Relaxed structures from a DFT study of these cases, among others:
- the reaction HF(g) → HF(surface, split or whole) on initially bare anatase TiO2(101), after adsorbing 0.9 HF per nm²
- the reaction HF(g) → HF(surface, split or whole) on initially bare anatase TiO2(101), after adsorbing 1.7 HF per nm²
- the removal of one surface atom as H2O(g) on initially bare anatase TiO2(101), after adsorbing 1.7 HF per nm²
- the reaction HF(g) → HF(surface, split or whole) on initially bare anatase TiO2(101), after adsorbing 2.6 HF per nm²
- the removal of one surface atom as H2O(g) on initially bare anatase TiO2(101), after adsorbing 2.6 HF per nm²
- the reaction HF(g) → HF(surface, split or whole) on initially bare anatase TiO2(101), after adsorbing 3.4 HF per nm²
- the removal of one surface atom as TiF4(g) on initially bare anatase TiO2(101), after adsorbing 3.4 HF per nm²
- the removal of one surface atom as H2O(g) on initially bare anatase TiO2(101), after adsorbing 3.4 HF per nm²

They can include metastable forms and reference structures, such as a clean host or a free molecule. Learned potentials proposed many of the starting structures, and made any amorphous part.

The surface at one coverage (FHO96Ti48), relaxed in r2SCAN+rVV10 with the first 36 atoms held:
146
Lattice="11.3252 0 0 0 10.2475 0 0 0 32" pbc="T T F"
O 3.773 1.525 2
O 7.548 1.525 2
O 11.323 1.525 2
O 1.885 6.649 2
O 5.661 6.649 2
O 9.436 6.649 2
O 1.886 3.627 2.66
O 5.661 3.627 2.66
O 9.436 3.627 2.66
O 3.773 8.751 2.66
O 7.548 8.751 2.66
O 11.323 8.751 2.66
Ti 3.774 3.12 2.878
Ti 7.549 3.12 2.878
Ti 11.324 3.12 2.878
Ti 1.886 8.243 2.878
Ti 5.661 8.243 2.878
Ti 9.436 8.243 2.878
Ti 3.773 0.345 3.408
Ti 7.548 0.345 3.408
Ti 11.323 0.345 3.408
O 3.773 5.083 3.402
O 7.548 5.083 3.402
O 11.323 5.083 3.402
Ti 1.885 5.469 3.408
Ti 5.66 5.469 3.408
Ti 9.435 5.469 3.408
O 1.886 10.207 3.402
O 5.661 10.207 3.402
O 9.436 10.207 3.402
O 3.773 2.171 4.378
O 7.549 2.171 4.378
O 11.324 2.171 4.378
O 1.886 7.295 4.378
O 5.661 7.295 4.378
O 9.436 7.295 4.378
O 9.437 5.04 5.449
O 3.775 10.169 5.449
O 7.548 10.167 5.447
O 11.321 10.169 5.448
O 1.886 5.037 5.466
O 5.659 5.04 5.451
Ti 0.002 1.678 6.307
Ti 3.773 1.668 6.321
Ti 7.547 1.669 6.321
Ti 1.89 6.754 6.315
Ti 5.658 6.79 6.323
Ti 9.433 6.791 6.321
O 1.885 2.067 6.39
O 5.661 2.068 6.384
O 9.438 2.068 6.382
O 0 7.187 6.381
O 3.772 7.185 6.384
O 7.548 7.189 6.38
O 3.773 3.563 6.94
O 7.549 3.564 6.934
O 11.324 3.563 6.935
O 1.886 8.691 6.915
O 5.66 8.687 6.922
O 9.437 8.687 6.923
Ti 5.66 3.95 6.993
Ti 9.436 3.949 6.989
Ti 0.009 9.054 6.974
Ti 3.764 9.066 6.984
Ti 7.547 9.07 6.983
Ti 1.888 3.931 7.061
O 0.008 0.61 7.844
O 3.767 0.608 7.847
O 7.551 0.605 7.842
O 5.664 5.729 7.846
O 9.435 5.729 7.845
O 1.884 5.731 7.86
O 0.004 8.654 8.944
O 3.767 8.652 8.945
O 7.545 8.653 8.95
O 1.885 3.521 8.999
O 5.654 3.528 8.962
O 9.443 3.527 8.958
Ti 0.007 0.228 9.748
Ti 3.774 0.194 9.801
Ti 7.549 0.19 9.804
Ti 1.896 5.252 9.816
Ti 5.657 5.31 9.816
Ti 9.425 5.31 9.811
O 1.885 0.567 9.908
O 5.662 0.574 9.868
O 9.441 0.579 9.862
O 0 5.689 9.877
O 3.772 5.688 9.871
O 7.547 5.688 9.874
O 3.776 2.059 10.45
O 7.548 2.07 10.406
O 1.883 7.193 10.425
O 5.662 7.19 10.408
O 9.434 7.189 10.4
Ti 0.011 7.559 10.44
O 11.323 2.062 10.454
Ti 5.661 2.469 10.487
Ti 9.433 2.47 10.482
Ti 3.761 7.586 10.465
Ti 7.546 7.593 10.473
Ti 1.893 2.422 10.674
O 3.79 9.337 11.334
O 7.56 9.343 11.343
O 11.31 9.349 11.328
O 1.899 4.239 11.388
O 5.66 4.223 11.359
O 9.435 4.224 11.354
O 5.693 1.982 12.429
O 9.377 1.988 12.426
O 3.785 7.096 12.407
O 7.556 7.094 12.424
O 11.285 7.115 12.426
O 1.903 2.002 12.525
Ti 0.044 9.071 13.205
O 1.889 9.331 13.341
Ti 1.919 3.743 13.403
Ti 5.658 3.807 13.401
Ti 9.421 3.805 13.392
O 0.005 4.227 13.377
O 3.779 4.189 13.428
O 7.56 4.197 13.417
Ti 7.563 8.921 13.386
Ti 3.785 8.955 13.352
O 5.675 9.312 13.372
O 9.441 9.301 13.399
Ti 5.675 1.029 13.927
Ti 9.412 1.031 13.921
Ti 0.015 6.093 13.859
Ti 3.766 6.174 13.917
Ti 7.548 6.159 13.93
O 11.297 0.556 14.022
O 3.811 0.531 14.113
O 1.881 5.676 14.14
O 5.664 5.656 14.136
O 7.552 0.507 14.166
O 9.459 5.663 14.155
Ti 1.911 0.969 14.337
O 5.671 2.628 14.804
O 9.459 2.629 14.798
O 7.552 7.749 14.804
O 0.105 7.801 14.846
O 3.75 7.774 14.776
O 1.886 2.694 14.894
H 0.772 8.067 15.494
F 1.794 0.124 15.914

The surface at one coverage (F2H2O96Ti48), relaxed in r2SCAN+rVV10 with the first 36 atoms held:
148
Lattice="11.3252 0 0 0 10.2475 0 0 0 32" pbc="T T F"
O 3.773 1.525 2
O 7.548 1.525 2
O 11.323 1.525 2
O 1.885 6.649 2
O 5.661 6.649 2
O 9.436 6.649 2
O 1.886 3.627 2.66
O 5.661 3.627 2.66
O 9.436 3.627 2.66
O 3.773 8.751 2.66
O 7.548 8.751 2.66
O 11.323 8.751 2.66
Ti 3.774 3.12 2.878
Ti 7.549 3.12 2.878
Ti 11.324 3.12 2.878
Ti 1.886 8.243 2.878
Ti 5.661 8.243 2.878
Ti 9.436 8.243 2.878
Ti 3.773 0.345 3.408
Ti 7.548 0.345 3.408
Ti 11.323 0.345 3.408
O 3.773 5.083 3.402
O 7.548 5.083 3.402
O 11.323 5.083 3.402
Ti 1.885 5.469 3.408
Ti 5.66 5.469 3.408
Ti 9.435 5.469 3.408
O 1.886 10.207 3.402
O 5.661 10.207 3.402
O 9.436 10.207 3.402
O 3.773 2.171 4.378
O 7.549 2.171 4.378
O 11.324 2.171 4.378
O 1.886 7.295 4.378
O 5.661 7.295 4.378
O 9.436 7.295 4.378
O 5.659 5.043 5.447
O 9.438 5.045 5.45
O 3.772 10.168 5.45
O 7.551 10.167 5.447
O 1.887 5.039 5.465
O 11.322 10.163 5.465
Ti 11.322 1.649 6.302
Ti 3.775 1.673 6.319
Ti 7.55 1.673 6.319
Ti 1.887 6.773 6.302
Ti 5.66 6.797 6.319
Ti 9.434 6.796 6.319
O 1.883 2.067 6.387
O 5.661 2.071 6.379
O 9.44 2.067 6.384
O 0.001 7.191 6.387
O 3.769 7.191 6.384
O 7.549 7.194 6.379
O 0 3.565 6.929
O 3.771 3.564 6.934
O 7.551 3.566 6.929
O 1.885 8.688 6.929
O 5.659 8.69 6.929
O 9.438 8.688 6.934
Ti 1.878 3.921 7.04
Ti 9.444 3.948 6.99
Ti 5.661 3.95 6.986
Ti 0.006 9.044 7.041
Ti 3.765 9.072 6.99
Ti 7.548 9.074 6.986
O 3.764 0.616 7.845
O 7.547 0.612 7.837
O 5.662 5.735 7.837
O 9.445 5.74 7.845
O 0.013 0.614 7.855
O 1.871 5.737 7.854
O 5.651 3.541 8.95
O 9.452 3.544 8.948
O 3.757 8.668 8.948
O 1.883 3.532 9
O 0.001 8.656 8.999
O 7.558 8.665 8.95
Ti 3.779 0.214 9.8
Ti 7.55 0.207 9.801
Ti 11.322 0.19 9.755
Ti 1.887 5.314 9.755
Ti 5.659 5.331 9.801
Ti 9.43 5.338 9.8
O 1.883 0.592 9.911
O 5.66 0.591 9.861
O 9.444 0.591 9.858
O 0.001 5.716 9.911
O 3.765 5.715 9.858
O 7.549 5.715 9.861
O 3.775 2.076 10.45
O 7.549 2.087 10.384
O 5.66 7.211 10.384
O 9.435 7.2 10.449
O 0.001 2.08 10.461
Ti 5.664 2.487 10.477
Ti 9.444 2.48 10.47
O 1.883 7.204 10.461
Ti 3.765 7.604 10.47
Ti 7.545 7.611 10.477
Ti 1.877 2.423 10.627
Ti 0.007 7.546 10.628
O 5.656 4.248 11.336
O 9.43 4.243 11.332
O 3.778 9.367 11.332
O 7.552 9.372 11.337
O 1.888 4.276 11.361
O 11.321 9.399 11.361
O 5.709 2.013 12.42
O 9.372 2.02 12.406
O 3.837 7.144 12.406
O 7.501 7.137 12.42
O 1.91 2.085 12.553
O 11.299 7.208 12.552
Ti 1.909 3.918 13.228
Ti 11.299 9.043 13.228
Ti 9.411 3.871 13.346
Ti 3.798 8.994 13.346
Ti 5.657 3.836 13.384
O 3.786 4.235 13.369
O 7.536 4.232 13.365
O 11.32 4.305 13.365
Ti 7.551 8.959 13.383
O 1.889 9.429 13.365
O 5.673 9.356 13.365
O 9.422 9.359 13.369
Ti 5.68 1.069 13.924
Ti 9.412 1.095 13.917
Ti 3.796 6.219 13.917
Ti 7.529 6.193 13.924
O 11.276 0.6 14.047
O 1.932 5.724 14.047
O 3.814 0.577 14.092
O 9.395 5.7 14.092
O 7.548 0.546 14.175
Ti 1.886 0.929 14.211
O 5.661 5.67 14.175
Ti 11.324 6.053 14.211
O 5.656 2.669 14.797
O 9.449 2.701 14.77
O 3.759 7.825 14.77
O 7.553 7.792 14.797
O 1.834 2.813 14.88
O 0.048 7.937 14.879
H 1.564 3.07 15.767
H 0.318 8.195 15.767
F 1.822 0.433 15.93
F 0.061 5.557 15.93

The surface at one coverage (F3H3O96Ti48), relaxed in r2SCAN+rVV10 with the first 36 atoms held:
150
Lattice="11.3252 0 0 0 10.2475 0 0 0 32" pbc="T T F"
O 3.773 1.525 2
O 7.548 1.525 2
O 11.323 1.525 2
O 1.885 6.649 2
O 5.661 6.649 2
O 9.436 6.649 2
O 1.886 3.627 2.66
O 5.661 3.627 2.66
O 9.436 3.627 2.66
O 3.773 8.751 2.66
O 7.548 8.751 2.66
O 11.323 8.751 2.66
Ti 3.774 3.12 2.878
Ti 7.549 3.12 2.878
Ti 11.324 3.12 2.878
Ti 1.886 8.243 2.878
Ti 5.661 8.243 2.878
Ti 9.436 8.243 2.878
Ti 3.773 0.345 3.408
Ti 7.548 0.345 3.408
Ti 11.323 0.345 3.408
O 3.773 5.083 3.402
O 7.548 5.083 3.402
O 11.323 5.083 3.402
Ti 1.885 5.469 3.408
Ti 5.66 5.469 3.408
Ti 9.435 5.469 3.408
O 1.886 10.207 3.402
O 5.661 10.207 3.402
O 9.436 10.207 3.402
O 3.773 2.171 4.378
O 7.549 2.171 4.378
O 11.324 2.171 4.378
O 1.886 7.295 4.378
O 5.661 7.295 4.378
O 9.436 7.295 4.378
O 1.886 5.042 5.447
O 3.775 10.17 5.448
O 11.323 10.17 5.448
O 5.662 5.038 5.465
O 9.435 5.038 5.464
O 7.549 10.167 5.465
Ti 7.549 1.65 6.298
Ti 0 1.675 6.317
Ti 3.773 1.675 6.317
Ti 1.886 6.8 6.318
Ti 5.66 6.777 6.3
Ti 9.438 6.777 6.3
O 1.886 2.073 6.379
O 5.665 2.071 6.386
O 9.432 2.071 6.386
O 3.777 7.192 6.381
O 7.549 7.189 6.388
O 11.32 7.192 6.38
O 3.776 3.565 6.94
O 7.549 3.564 6.943
O 11.321 3.565 6.94
O 1.886 8.69 6.925
O 5.664 8.689 6.924
O 9.434 8.689 6.924
Ti 5.669 3.924 7.043
Ti 9.427 3.924 7.042
Ti 1.886 3.953 6.989
Ti 7.548 9.04 7.045
Ti 3.781 9.071 6.987
Ti 11.315 9.071 6.987
O 3.785 0.621 7.84
O 11.312 0.62 7.84
O 1.886 5.74 7.835
O 7.548 0.624 7.857
O 5.673 5.742 7.851
O 9.424 5.741 7.85
O 3.788 8.679 8.943
O 11.31 8.678 8.943
O 5.672 3.542 9.003
O 9.426 3.542 9.003
O 1.887 3.55 8.953
O 7.549 8.672 8.99
Ti 7.549 0.214 9.747
Ti 0.001 0.228 9.794
Ti 3.771 0.228 9.794
Ti 1.886 5.347 9.8
Ti 5.659 5.332 9.752
Ti 9.439 5.332 9.752
O 1.886 0.612 9.852
O 5.668 0.615 9.904
O 9.429 0.615 9.904
O 3.779 5.726 9.853
O 7.548 5.722 9.905
O 11.318 5.726 9.853
O 3.774 2.091 10.438
O 11.323 2.091 10.438
O 1.886 7.223 10.379
O 5.663 7.217 10.442
O 9.434 7.217 10.442
O 7.549 2.09 10.508
Ti 1.886 2.503 10.482
Ti 3.781 7.616 10.466
Ti 11.315 7.616 10.466
Ti 5.666 2.444 10.633
Ti 9.43 2.445 10.632
Ti 7.548 7.552 10.62
O 1.885 4.273 11.335
O 3.773 9.383 11.322
O 7.548 9.404 11.34
O 11.323 9.383 11.322
O 5.656 4.304 11.361
O 9.44 4.304 11.361
O 1.886 2.052 12.42
O 0.049 7.163 12.408
O 3.723 7.163 12.408
O 7.549 7.229 12.544
O 5.605 2.127 12.553
O 9.493 2.127 12.553
Ti 5.633 3.959 13.228
Ti 9.463 3.958 13.227
Ti 7.548 9.08 13.2
Ti 0.02 9.008 13.343
Ti 3.751 9.008 13.343
O 1.886 9.381 13.332
Ti 1.886 3.872 13.382
O 0.012 4.278 13.367
O 3.758 4.279 13.366
O 7.548 4.361 13.357
O 5.648 9.432 13.358
O 9.448 9.432 13.358
O 7.548 0.655 13.919
Ti 1.886 1.103 13.918
Ti 0.022 6.247 13.928
Ti 3.749 6.247 13.928
O 0.035 0.589 14.101
O 3.736 0.589 14.101
O 5.614 5.751 14.086
O 9.482 5.752 14.086
Ti 5.657 0.959 14.196
Ti 9.44 0.958 14.196
O 1.885 5.705 14.185
Ti 7.549 6.097 14.218
O 1.886 2.703 14.795
O 0.002 7.854 14.775
O 3.769 7.854 14.775
O 5.697 2.841 14.871
O 9.397 2.841 14.871
O 7.548 7.983 14.863
H 5.825 3.088 15.791
H 9.257 3.088 15.789
H 7.541 8.294 15.774
F 5.766 0.484 15.915
F 9.331 0.484 15.915
F 7.548 5.568 15.936

The surface at one coverage (F4H4O96Ti48), relaxed in r2SCAN+rVV10 with the first 36 atoms held:
152
Lattice="11.3252 0 0 0 10.2475 0 0 0 32" pbc="T T F"
O 3.773 1.525 2
O 7.548 1.525 2
O 11.323 1.525 2
O 1.885 6.649 2
O 5.661 6.649 2
O 9.436 6.649 2
O 1.886 3.627 2.66
O 5.661 3.627 2.66
O 9.436 3.627 2.66
O 3.773 8.751 2.66
O 7.548 8.751 2.66
O 11.323 8.751 2.66
Ti 3.774 3.12 2.878
Ti 7.549 3.12 2.878
Ti 11.324 3.12 2.878
Ti 1.886 8.243 2.878
Ti 5.661 8.243 2.878
Ti 9.436 8.243 2.878
Ti 3.773 0.345 3.408
Ti 7.548 0.345 3.408
Ti 11.323 0.345 3.408
O 3.773 5.083 3.402
O 7.548 5.083 3.402
O 11.323 5.083 3.402
Ti 1.885 5.469 3.408
Ti 5.66 5.469 3.408
Ti 9.435 5.469 3.408
O 1.886 10.207 3.402
O 5.661 10.207 3.402
O 9.436 10.207 3.402
O 3.773 2.171 4.378
O 7.549 2.171 4.378
O 11.324 2.171 4.378
O 1.886 7.295 4.378
O 5.661 7.295 4.378
O 9.436 7.295 4.378
O 3.776 10.175 5.444
O 11.322 10.175 5.444
O 1.886 5.037 5.459
O 5.661 5.036 5.468
O 9.436 5.036 5.469
O 7.548 10.17 5.462
Ti 0.001 1.681 6.312
Ti 3.772 1.681 6.313
Ti 7.549 1.655 6.296
Ti 1.885 6.782 6.317
Ti 5.661 6.777 6.302
Ti 9.436 6.772 6.302
O 1.886 2.077 6.381
O 5.664 2.075 6.386
O 9.433 2.075 6.386
O 3.776 7.187 6.381
O 7.548 7.187 6.388
O 11.32 7.187 6.381
O 1.886 8.69 6.908
O 5.663 8.688 6.917
O 9.434 8.689 6.915
O 3.776 3.564 6.956
O 7.549 3.564 6.954
O 11.322 3.564 6.955
Ti 1.886 3.948 7.027
Ti 5.67 3.927 7.047
Ti 7.549 9.04 7.038
Ti 3.776 9.065 6.977
Ti 11.319 9.064 6.977
Ti 9.428 3.925 7.054
O 3.777 0.624 7.835
O 7.551 0.626 7.849
O 11.318 0.624 7.836
O 1.885 5.739 7.846
O 5.674 5.744 7.854
O 9.42 5.743 7.855
O 3.778 8.681 8.925
O 11.317 8.681 8.924
O 1.885 3.545 8.993
O 5.671 3.549 9.014
O 9.431 3.547 9.015
O 7.549 8.68 8.983
Ti 7.553 0.229 9.738
Ti 0.002 0.248 9.77
Ti 3.768 0.247 9.77
Ti 1.885 5.325 9.813
Ti 5.658 5.339 9.758
Ti 9.435 5.332 9.762
O 1.886 0.616 9.874
O 5.668 0.636 9.883
O 9.43 0.633 9.892
O 3.778 5.723 9.854
O 7.546 5.721 9.914
O 11.317 5.719 9.861
O 1.884 7.228 10.373
O 5.663 7.224 10.422
O 9.431 7.223 10.421
Ti 3.775 7.614 10.443
Ti 11.318 7.614 10.44
O 0.001 2.091 10.464
O 3.771 2.089 10.464
O 7.551 2.094 10.515
Ti 5.669 2.447 10.632
Ti 1.887 2.494 10.576
Ti 7.547 7.562 10.607
Ti 9.431 2.453 10.654
O 3.802 9.384 11.29
O 7.545 9.419 11.325
O 11.294 9.383 11.289
O 1.895 4.288 11.37
O 5.646 4.318 11.381
O 9.43 4.316 11.379
O 0.033 7.175 12.39
O 3.732 7.174 12.392
O 1.88 2.073 12.496
O 5.621 2.14 12.543
O 7.548 7.251 12.538
O 9.495 2.146 12.562
Ti 5.626 3.969 13.233
Ti 7.563 9.089 13.182
O 1.883 9.419 13.224
Ti 9.464 3.988 13.253
Ti 0.03 9.049 13.266
Ti 3.728 9.05 13.269
O 5.65 9.468 13.333
O 9.442 9.45 13.334
Ti 1.884 3.871 13.41
O 0.013 4.302 13.399
O 3.767 4.286 13.428
O 7.538 4.363 13.407
O 7.548 0.675 13.934
Ti 0.027 6.288 13.924
Ti 3.745 6.289 13.93
O 3.746 0.62 14.048
O 0.018 0.604 14.059
Ti 1.88 1.108 14.082
O 5.614 5.796 14.075
O 9.483 5.789 14.074
Ti 5.662 0.951 14.162
Ti 9.439 0.975 14.195
O 1.887 5.745 14.173
Ti 7.53 6.121 14.23
O 0.063 7.92 14.752
O 3.721 7.919 14.751
O 1.875 2.745 14.858
F 5.695 2.863 14.854
O 9.39 2.852 14.884
O 7.537 8.018 14.854
H 9.121 3.092 15.777
H 7.563 8.329 15.765
F 5.695 0.498 15.887
F 9.368 0.463 15.909
F 7.578 5.652 15.953
H 1.175 9.519 15.974
O 1.874 10.194 15.968
H 2.7 9.708 16.107

The surface at one coverage (F6H6O96Ti48), relaxed in r2SCAN+rVV10 with the first 36 atoms held:
156
Lattice="11.3252 0 0 0 10.2475 0 0 0 32" pbc="T T F"
O 3.773 1.525 2
O 7.548 1.525 2
O 11.323 1.525 2
O 1.885 6.649 2
O 5.661 6.649 2
O 9.436 6.649 2
O 1.886 3.627 2.66
O 5.661 3.627 2.66
O 9.436 3.627 2.66
O 3.773 8.751 2.66
O 7.548 8.751 2.66
O 11.323 8.751 2.66
Ti 3.774 3.12 2.878
Ti 7.549 3.12 2.878
Ti 11.324 3.12 2.878
Ti 1.886 8.243 2.878
Ti 5.661 8.243 2.878
Ti 9.436 8.243 2.878
Ti 3.773 0.345 3.408
Ti 7.548 0.345 3.408
Ti 11.323 0.345 3.408
O 3.773 5.083 3.402
O 7.548 5.083 3.402
O 11.323 5.083 3.402
Ti 1.885 5.469 3.408
Ti 5.66 5.469 3.408
Ti 9.435 5.469 3.408
O 1.886 10.207 3.402
O 5.661 10.207 3.402
O 9.436 10.207 3.402
O 3.773 2.171 4.378
O 7.549 2.171 4.378
O 11.324 2.171 4.378
O 1.886 7.295 4.378
O 5.661 7.295 4.378
O 9.436 7.295 4.378
O 1.886 5.044 5.464
O 5.661 5.044 5.464
O 9.436 5.044 5.464
O 3.774 10.168 5.464
O 7.548 10.168 5.464
O 11.324 10.168 5.464
Ti 3.774 1.659 6.295
Ti 7.549 1.659 6.295
Ti 11.324 1.659 6.295
Ti 1.886 6.783 6.295
Ti 5.661 6.783 6.295
Ti 9.436 6.783 6.295
O 1.886 2.071 6.385
O 5.661 2.071 6.386
O 9.436 2.071 6.386
O 3.774 7.195 6.386
O 7.549 7.195 6.386
O 11.324 7.195 6.386
O 3.774 3.565 6.942
O 7.549 3.565 6.942
O 11.324 3.566 6.941
O 1.886 8.689 6.941
O 5.661 8.689 6.941
O 9.436 8.689 6.942
Ti 1.885 3.922 7.047
Ti 5.66 3.922 7.047
Ti 9.435 3.922 7.047
Ti 3.773 9.046 7.046
Ti 7.548 9.046 7.047
Ti 11.323 9.046 7.046
O 3.774 0.633 7.846
O 7.548 0.633 7.847
O 11.323 0.633 7.846
O 1.886 5.757 7.847
O 5.661 5.757 7.847
O 9.436 5.757 7.847
O 1.887 3.574 8.995
O 5.661 3.574 8.995
O 9.436 3.574 8.995
O 3.774 8.697 8.995
O 7.549 8.697 8.995
O 11.324 8.697 8.995
Ti -0.001 0.26 9.739
Ti 3.774 0.26 9.739
Ti 7.549 0.26 9.739
Ti 1.887 5.384 9.739
Ti 5.662 5.383 9.739
Ti 9.437 5.384 9.739
O 1.886 0.65 9.884
O 5.661 0.65 9.883
O 9.436 0.65 9.884
O 3.774 5.774 9.884
O 7.549 5.774 9.884
O 11.324 5.774 9.884
O 3.774 2.121 10.473
O 7.549 2.12 10.473
O 11.324 2.12 10.474
O 1.886 7.244 10.473
O 5.661 7.244 10.473
O 9.436 7.244 10.473
Ti 1.885 2.479 10.623
Ti 5.66 2.479 10.623
Ti 9.435 2.479 10.623
Ti 3.773 7.602 10.623
Ti 7.548 7.602 10.623
Ti 11.323 7.602 10.623
O 1.886 4.344 11.332
O 5.661 4.344 11.332
O 9.436 4.344 11.332
O 3.773 9.468 11.332
O 7.548 9.468 11.332
O 11.323 9.468 11.332
O 1.886 2.195 12.542
O 5.661 2.195 12.542
O 9.436 2.195 12.542
O -0.001 7.319 12.542
O 3.774 7.319 12.542
O 7.549 7.319 12.542
Ti 1.887 4.031 13.194
Ti 5.662 4.031 13.194
Ti 9.437 4.031 13.194
Ti 3.774 9.155 13.194
Ti 7.549 9.155 13.194
Ti 11.324 9.155 13.194
O 3.774 4.4 13.344
O 7.549 4.4 13.345
O 11.324 4.4 13.345
O 1.886 9.524 13.345
O 5.661 9.524 13.345
O 9.436 9.524 13.345
O 3.774 0.721 13.984
O 7.549 0.721 13.984
O 11.324 0.721 13.984
O 1.886 5.845 13.984
O 5.661 5.845 13.984
O 9.436 5.845 13.984
Ti 1.885 1.053 14.203
Ti 5.66 1.053 14.203
Ti 9.435 1.053 14.203
Ti 3.774 6.177 14.203
Ti 7.549 6.177 14.203
Ti 11.324 6.176 14.203
O 1.886 2.935 14.86
O 5.661 2.935 14.86
O 9.436 2.935 14.86
O 3.773 8.059 14.86
O 7.548 8.059 14.86
O 11.323 8.059 14.86
H 1.887 3.236 15.774
H 5.662 3.236 15.774
H 9.437 3.236 15.774
H 3.77 8.36 15.774
H 7.544 8.36 15.774
H 11.32 8.36 15.774
F 1.886 0.533 15.92
F 5.661 0.533 15.92
F 9.436 0.533 15.92
F 3.773 5.657 15.92
F 7.549 5.657 15.92
F 11.324 5.657 15.92

The surface at one coverage (F9H9O96Ti48), relaxed in r2SCAN+rVV10 with the first 36 atoms held:
162
Lattice="11.3252 0 0 0 10.2475 0 0 0 32" pbc="T T F"
O 3.773 1.525 2
O 7.548 1.525 2
O 11.323 1.525 2
O 1.885 6.649 2
O 5.661 6.649 2
O 9.436 6.649 2
O 1.886 3.627 2.66
O 5.661 3.627 2.66
O 9.436 3.627 2.66
O 3.773 8.751 2.66
O 7.548 8.751 2.66
O 11.323 8.751 2.66
Ti 3.774 3.12 2.878
Ti 7.549 3.12 2.878
Ti 11.324 3.12 2.878
Ti 1.886 8.243 2.878
Ti 5.661 8.243 2.878
Ti 9.436 8.243 2.878
Ti 3.773 0.345 3.408
Ti 7.548 0.345 3.408
Ti 11.323 0.345 3.408
O 3.773 5.083 3.402
O 7.548 5.083 3.402
O 11.323 5.083 3.402
Ti 1.885 5.469 3.408
Ti 5.66 5.469 3.408
Ti 9.435 5.469 3.408
O 1.886 10.207 3.402
O 5.661 10.207 3.402
O 9.436 10.207 3.402
O 3.773 2.171 4.378
O 7.549 2.171 4.378
O 11.324 2.171 4.378
O 1.886 7.295 4.378
O 5.661 7.295 4.378
O 9.436 7.295 4.378
O 1.886 5.043 5.463
O 5.661 5.043 5.462
O 9.436 5.043 5.462
O 3.773 10.168 5.461
O 7.548 10.169 5.461
O 11.323 10.169 5.462
Ti 3.774 1.664 6.3
Ti 7.55 1.657 6.308
Ti 11.323 1.653 6.299
Ti 1.884 6.787 6.297
Ti 5.663 6.788 6.296
Ti 9.434 6.786 6.297
O 1.886 2.071 6.385
O 5.66 2.071 6.386
O 9.438 2.071 6.385
O 3.773 7.194 6.384
O 7.548 7.193 6.386
O 11.323 7.193 6.386
O -0.001 3.566 6.943
O 3.773 3.564 6.941
O 7.549 3.566 6.942
O 1.886 8.688 6.936
O 5.66 8.689 6.936
O 9.435 8.689 6.934
Ti 1.883 3.925 7.036
Ti 5.663 3.925 7.035
Ti 9.438 3.925 7.036
Ti 11.322 9.047 7.048
Ti 3.773 9.051 7.03
Ti 7.549 9.058 7.037
O 0.002 0.631 7.848
O 3.773 0.628 7.847
O 7.551 0.629 7.849
O 1.884 5.753 7.846
O 5.656 5.754 7.844
O 9.441 5.752 7.845
O 1.89 3.567 8.995
O 5.662 3.567 8.993
O 9.433 3.567 8.993
O 3.769 8.688 8.986
O 7.547 8.689 8.978
O 11.323 8.692 8.985
Ti 3.777 0.249 9.748
Ti 1.88 5.375 9.739
Ti 5.666 5.378 9.737
Ti 9.433 5.374 9.739
Ti 7.55 0.229 9.78
Ti 11.324 0.23 9.75
O 1.89 0.629 9.892
O 5.661 0.643 9.878
O 9.438 0.63 9.89
O 3.77 5.755 9.881
O 7.549 5.752 9.871
O 11.323 5.752 9.886
O 0.001 2.112 10.448
O 1.884 7.238 10.446
O 9.436 7.238 10.441
O 3.773 2.109 10.466
O 7.552 2.108 10.47
O 5.657 7.233 10.456
Ti 1.882 2.465 10.598
Ti 5.665 2.471 10.598
Ti 9.441 2.465 10.598
Ti 3.769 7.595 10.58
Ti 7.549 7.609 10.588
Ti 11.32 7.587 10.628
O 1.877 4.331 11.347
O 5.66 4.34 11.339
O 9.447 4.331 11.345
O 0.002 9.446 11.338
O 3.804 9.441 11.334
O 7.533 9.429 11.334
O 1.868 2.165 12.521
O 5.665 2.182 12.519
O 9.459 2.164 12.518
O 7.567 7.249 12.486
O 3.737 7.278 12.516
O 11.322 7.281 12.515
Ti 1.863 4.007 13.192
Ti 5.698 4.04 13.189
Ti 9.43 4.013 13.193
Ti 0.002 9.075 13.221
Ti 3.789 9.122 13.21
Ti 7.557 9.046 13.291
O 7.557 4.332 13.36
O 11.323 4.335 13.415
O 3.771 4.363 13.371
O 1.894 9.496 13.361
O 5.667 9.499 13.392
O 9.439 9.496 13.361
O 3.781 0.722 13.926
O 7.55 0.722 13.943
O 0.004 0.695 14.004
O 1.879 5.835 13.98
O 5.67 5.843 13.985
O 9.437 5.833 13.984
Ti 1.888 1.027 14.14
Ti 9.43 1.031 14.133
Ti 5.678 1.057 14.125
Ti 3.749 6.167 14.118
Ti 7.572 6.261 14.179
Ti 11.315 6.171 14.284
F 1.909 2.913 14.827
F 9.422 2.914 14.823
F 5.658 2.954 14.82
O -0.001 8.021 14.847
O 3.825 8.031 14.845
O 7.524 8.003 14.821
H 4.398 8.233 15.622
H 11.32 8.47 15.809
F 1.944 0.582 15.899
F 9.394 0.593 15.896
F 5.652 0.67 15.894
F 3.783 5.642 15.92
F 7.537 5.564 15.934
F 0 5.649 15.966
H 6.477 8.342 16.09
O 5.734 8.393 16.747
H 10.549 9.853 16.845
H 4.861 5.708 16.923
H 6.482 5.674 16.919
H 0.757 9.849 16.856
H 5.687 9.33 16.991
O 11.313 9.266 16.984
O 5.674 5.947 17.485
H 5.695 6.955 17.451
